First-principles data

Sr3Ca2Bi2O2 [P-4m2] by hybrid DFT (HSE06) (remark: doubtful: the cell and its end members may not have kept one structure) -> energy of mixing from Sr5Bi2O2 and Ca5Bi2O2 in the P4/mmm structure 31.57 meV/atom